DFT results

transition-state theory on r2SCAN+rVV10 predicts that the reaction O-H* + MoCl5 → O-MoCl4* + HCl at a full inhibitor layer of (dimethylamino)dimethyl(3,3,3-trifluoropropyl)silane (bound by SiMe2(C2H4CF3)(NMe2) + H* → SiC5H10F3* + C2H7N; 2.1 per nm²) on amorphous SiO₂ with 4.1 OH/nm² (1.45 nm² surface unit cell, gas-phase pressure of 10 Pa) (remark: not checked against measurements; an unconfirmed saddle; one patch of a glass that a learned potential made; the slab has a lower form; with estimated vibrations) has an Arrhenius activation energy E_a with the adsorbed state as initial state, T = 400 °C of 1.03 eV, a log10(ν / s⁻¹) of the reaction out of the adsorbed state at 400 °C of 12.2, a log10 of the first-order rate constant for reaction of the adsorbed species, in s⁻¹, at 400 °C of 4.5, a log10 of the rate constant of the reverse reaction in s⁻¹ at 400 °C of 11.2 and a log10 of the probability of reaction per gas-surface collision at 400 °C of -8.4. transition-state theory on r2SCAN+rVV10 predicts that the reaction Ru(EtCp)2 → C14H17Ru* + H* (by C-H scission, on the surface's metal atoms; Ru(EtCp)2 = bis(ethylcyclopentadienyl)ruthenium) at a full inhibitor layer of octylphosphonic acid (bound by OctPO3H2 → PC8H18O3* + ½ H2; 5.0 per nm²) on clean TiN(100) (1.78 nm² surface unit cell, gas-phase pressure of 10 Pa) (remark: not checked against measurements; from a constrained structure, not a true saddle; its electronic state is in doubt; with estimated vibrations) has an Arrhenius activation energy E_a with the adsorbed state as initial state, T = 250 °C of 3.19 eV, a log10(ν / s⁻¹) of the reaction out of the adsorbed state at 250 °C of 13.5 and a log10 of the first-order rate constant for reaction of the adsorbed species, in s⁻¹, at 250 °C of -17.3. transition-state theory on r2SCAN+rVV10 predicts that the reaction HfCp(NMe2)3 → C11H22HfN3* + H* (by C-H scission; HfCp(NMe2)3 = (cyclopentadienyl)tris(dimethylamido)hafnium) on clean (100) surface of copper (1.01 nm² surface unit cell, gas-phase pressure of 10 Pa) (remark: this method missed its lab check on sticking probabilities; crowded by its periodic images; the adsorbed molecule has a nearly broken bond) has an Arrhenius activation energy E_a with the adsorbed state as initial state, T = 250 °C of 1.10 eV, a log10(ν / s⁻¹) of the reaction out of the adsorbed state at 250 °C of 10.3 and a log10 of the first-order rate constant for reaction of the adsorbed species, in s⁻¹, at 250 °C of -0.3. transition-state theory on optB88-vdW//r2SCAN+rVV10 gives the reaction WOCl4 → WOCl3* + Cl* at a full inhibitor layer of butanethiol (bound by BuSH → C4H9S* + ½ H2; 6.1 per nm²) on clean (110) surface of tungsten (1.48 nm² surface unit cell, gas-phase pressure of 10 Pa) (remark: not checked against measurements; from a constrained structure, not a true saddle; the adsorbed precursor is ionized, so this holds only at about one per cell; the inhibitors move aside, over an unknown barrier; the top may be a constrained point on the way into the layer; the top of the way in, as none of the reaction's own was located; with estimated vibrations) an Arrhenius activation energy E_a with the adsorbed state as initial state, T = 400 °C of 4.10 eV and a log10 of the first-order rate constant for reaction of the adsorbed species, in s⁻¹, at 400 °C of -18.5. transition-state theory on ωB97M-V//r2SCAN+rVV10 gives the reaction O-H* + HfCl4 → O-HfCl3* + HCl at a full inhibitor layer of dichlorodimethylsilane (bound by SiMe2Cl2 + H* → SiC2H6Cl* + HCl; 3.3 per nm²) on amorphous HfO₂ with 6.7 OH/nm² (1.19 nm² surface unit cell, gas-phase pressure of 10 Pa) (remark: not checked against measurements; one patch of a glass that a learned potential made; with estimated vibrations) an Arrhenius activation energy E_a with the adsorbed state as initial state, T = 250 °C of 1.98 eV, a log10 of the first-order rate constant for reaction of the adsorbed species, in s⁻¹, at 250 °C of -5.9, a log10 of the rate constant of the reverse reaction in s⁻¹ at 250 °C of -1.4, an Arrhenius-form activation energy for release of the gaseous product from the surface at 250 °C of 0.17 eV, a log10 of the first-order rate constant for desorption of the gaseous product in s⁻¹ at 250 °C of 12.6 and a log10 of the probability of reaction per gas-surface collision at 250 °C of -16.5.